Calculated properties

Pt10NiPd (P2/m) by PET-OMat-S (machine-learned potential) => lowest zone-centre optic mode frequency (negative when imaginary) 24.21 1/cm
orthorhombic VSn2 (Fddd, no. 70) by PET-OMat-S (machine-learned potential) => Voigt–Reuss–Hill shear modulus 49.35 GPa, isotropic Young's modulus in the Voigt–Reuss–Hill (VRH) scheme 124.6 GPa, ν_VRH 0.262, longitudinal wave speed cL in a polycrystal 4.433 km s⁻¹, aggregate shear-wave velocity VS 2.517 km s⁻¹, Debye temperature from elastic constants 304.4 K
tetragonal Pb2HfO4 (I4/mmm, no. 139), at 15 GPa by MACE-MPA-0+D3(BJ) (machine-learned potential) => C11 356.5 GPa, C12 106.8 GPa, C13 153.5 GPa, C33 374.3 GPa, C44 -75.84 GPa
monoclinic ZrCr2MnO8 (Cm, no. 8), on the lattice of TiCr2MnO8 by HSE06 => total magnetic moment per atom 0.58 μB per atom
trigonal WMo5N3 (P3m1, no. 156), +2% biaxial strain in the (0001) plane by PBEsol => atomic volume 12.0 Å³ per atom
TaTiCo10 (Pmmm) by SevenNet-0 (machine-learned potential) (remark: without LO-TO splitting) => maximum zone-center phonon frequency (no LO-TO splitting) 246 1/cm
C16H8O3 (P212121) by r²SCAN+D3(BJ) => CBM effective mass 2.30 m_e
cubic CsPbBr3 (Pm-3m), -0.5% uniaxial strain along [110] by SCAN => CBM effective mass 0.22 m_e